Simulation summary

Calculations on Hf6GaAs2 in P-62m, no. 189 with DFT (r2SCAN) yield a states at the Fermi level per eV per atom of its element (Hf 5d) of 0.32, a states at the Fermi level per eV per atom of its element (Ga 4s) of 0.006, a states at the Fermi level per eV per atom of its element (Ga 4p) of 0.036, a states at the Fermi level per eV per atom of its element (As 4s) of 0.002 and a states at the Fermi level per eV per atom of its element (As 4p) of 0.030.
Calculations on RbCaBi in P4/nmm, no. 129 with r2SCAN+rVV10 shifted to the HSE06 gap yield a calculated onset above band gap of 0.18 eV, an onset of direct absorption at 10 per μm of 2.31 eV, a direct absorption at 589 nm of 4.8 per μm and an efficiency of an ideal solar cell 0.5 μm thick by direct absorption of 25.0 %.
With DFT (r2SCAN), we obtain for BiScMoO6 in P-31c a field gradient Vzz (Bi) of -4.91 ×10²¹ V/m², a field gradient's asymmetry (Bi) of 0.00, a quadrupole coupling size (Bi) of 50.1 MHz, a highest NQR line (Bi) of 8.35 MHz, a field gradient Vzz (Sc) of 1.46 ×10²¹ V/m² and a field gradient's asymmetry (Sc) of 0.00.
Calculations on BiMgSc2O6 in R3, no. 146 with DFT (r2SCAN) yield a volume of 12.3 Å³/atom.
With DFT (r2SCAN), we obtain for NiPd2Sb2 in Ibam, no. 72 an energy of formation of -0.37 eV/atom.
With r2SCAN+rVV10, we obtain for Rb2MgSnSe4 in I-42m, no. 121 a quadrupole coupling size (Mg) of 3.94 MHz, a highest NQR line (Mg) of 1.18 MHz, a field gradient Vzz (Sn) of -3.68 ×10²¹ V/m², a field gradient's asymmetry (Sn) of 0.00, a field gradient Vzz (Se) of 31.5 ×10²¹ V/m² and a field gradient's asymmetry (Se) of 0.26.
Calculations on Ba2CuAu6Si in R-3m, no. 166 with DFT (r2SCAN) yield a mean Bader charge (Ba) of 1.40 e, a mean Bader charge (Cu) of 0.21 e, a mean Bader charge (Au) of -0.70 e and a mean Bader charge (Si) of 1.17 e.
With DFT (r2SCAN), we obtain for FePd6Sn in P4/mmm a states at the Fermi level per eV per atom of its element (Fe 3d) of 0.37, a states at the Fermi level per eV per atom of its element (Pd 4d) of 0.53, a states at the Fermi level per eV per atom of its element (Sn 5s) of 0.061 and a states at the Fermi level per eV per atom of its element (Sn 5p) of 0.23.
With DFT (r2SCAN), we obtain for Hf3Zr2Ga3 in P6_3/mcm, no. 193 a site moments (Hf) of 0.07 μB and a site moments (Zr) of 0.22 μB.
With DFT (r2SCAN), we obtain for α-Na2CO3 a distance to the next valence band of 0.00 eV.
Calculations on SrCaSn(PO4)2 in P2_1/m, no. 11 with DFT (r2SCAN) yield a bulk modulus of 39 GPa.
With DFT (r2SCAN), we obtain for Nb14FePt in P4/mmm a nearest neighbours (Nb–Fe) of 2.79 Å, a nearest neighbours (Nb–Nb) of 2.81 Å and a nearest neighbours (Nb–Pt) of 2.84 Å.